Within r²SCAN, O-doped GaAlAs2 (P-4m2, 3.12% of As sites substituted, 6.8×10²⁰ cm⁻³) (ordered alloy, periodic array of neutral dopants, at the undoped r2SCAN lattice, site symmetry m, no spin-orbit coupling) (remark: not checked against measurements; another form is close in energy, and other methods may prefer it; one dopant per cell can't show mixed charge states) is found to have a free-carrier-to-dopant ratio n_free/N_dop (carriers in host bands) of 0.00. Within HSE06 on r2SCAN geometries, Hf_Ge-doped rutile-type GeO2 (P42/mnm) at 6.25% Ge-site occupancy (2.2×10^21 cm^-3) (periodic array of neutral dopants, at the undoped r2SCAN lattice, no spin-orbit coupling) (remark: not checked against measurements) is found to have a free-carrier-to-dopant ratio n_free/N_dop (carriers in host bands) of 0.00, a calculated host bandgap before doping of 3.719 eV and a calculated lowest unoccupied minus highest occupied band energy in the doped supercell over the k-point set of 4.032 eV. Within LAK on r2SCAN geometries, Tl-doped InSb (F-43m, 4.5×10²⁰ cm⁻³, 3.12% of In sites substituted) (periodic array of neutral dopants, at the undoped r2SCAN+rVV10 lattice, no spin-orbit coupling) (remark: not checked against measurements) is found to have a free-carrier-to-dopant ratio n_free/N_dop (carriers in host bands) of 0.00. Si3Ge (P-4m2) with Pb on 1.04% of the Si sites (3.8×10²⁰ cm⁻³) (ordered alloy, periodic array of neutral dopants, site beside 2 Si and 2 Ge, at the undoped r2SCAN lattice, site symmetry mm2, no spin-orbit coupling) was studied in LAK on r2SCAN geometries (remark: not checked against measurements; another form is close in energy, and other methods may prefer it), where its free-carrier-to-dopant ratio n_free/N_dop (carriers in host bands) equals 0.00.